Computed values

| Formula | Space group | Case | Functional | Result | experiment |
|---|---|---|---|---|---|
| HfZrN2 | P4mm | -1% biaxial strain in the (001) plane | PBEsol | unit cell dimension a 3.160 angstrom; lattice parameter c 13.67 angstrom; mass density 10.87 g/cm³; average nearest-neighbor distance ⟨d$_{NN}$⟩ 2.235 angstrom; minimum first-shell distance around Zr 2.235 angstrom; maximum first-shell bond length around zirconium 2.319 angstrom | - |
| tetragonal ordered Ga$_{0.4}$Al$_{0.6}$P | I$\bar{4}$m2 | pressurized to 1.5 GPa | PBE | unit cell dimension a 3.873 angstrom; lattice parameter c 27.32 angstrom; mass density 3.041 g/cm³; average nearest-neighbor distance ⟨d$_{NN}$⟩ 2.368 angstrom; minimum first-shell distance around Al 2.367 angstrom; maximum first-shell bond length around aluminum 2.370 angstrom | - |
| hexagonal Y$_3$Ni$_7$B$_2$ | P6$_3$/mmc | - | PBE | unit cell dimension a 5.081 angstrom; lattice parameter c 14.29 angstrom | a = 5.128, c = 14.343 Å (298 K) |
| tetragonal CsVF$_6$ | P4$_2$/mcm | - | PBE+U | unit cell dimension a 5.574 angstrom; lattice parameter c 10.60 angstrom | - |
| trigonal Al$_3$As$_2$Sb | P3m1 | +0.75% [0001] uniaxial strain | PBEsol | unit cell dimension a 4.124 angstrom; lattice parameter c 10.21 angstrom; mass density 3.891 g/cm³; average nearest-neighbor distance ⟨d$_{NN}$⟩ 2.499 angstrom; minimum first-shell distance around As 2.470 angstrom; maximum first-shell bond length around arsenic 2.506 angstrom | - |
| MgCd3Te4 | P3m1 | +2% uniaxial strain along [11-20] | PBE | unit cell dimension a 4.639 angstrom; lattice parameter c 15.13 angstrom; mass density 5.062 g/cm³; average nearest-neighbor distance ⟨d$_{NN}$⟩ 2.842 angstrom; minimum first-shell distance around Cd 2.850 angstrom; maximum first-shell bond length around cadmium 2.867 angstrom | - |
| 1T-TaS2 | P-3m1 | at 8 GPa | PBE+D3(BJ) | unit cell dimension a 3.245 angstrom; lattice parameter c 5.436 angstrom; mass density 8.209 g/cm³; average nearest-neighbor distance ⟨d$_{NN}$⟩ 2.438 angstrom; minimum first-shell distance around S 2.438 angstrom; maximum first-shell bond length around sulfur 2.438 angstrom | TaS2 (1T, P-3m1) at ambient pressure: a = 3.35, c = 5.9 Å; TaS2 (1s, P-3m1) at ambient pressure: density 7.16 g/cm³ (x-ray) |
| monoclinic ordered Sn$_{0.5}$Si$_{0.125}$Ge$_{0.375}$ | Cm | biaxially strained by +1.5% in the (001) plane | PBEsol | unit cell dimension a 16.18 angstrom; b-axis lattice constant 4.341 angstrom; lattice parameter c 7.392 angstrom; mass density 5.235 g/cm³; average nearest-neighbor distance ⟨d$_{NN}$⟩ 2.571 angstrom; minimum first-shell distance around Si 2.480 angstrom | - |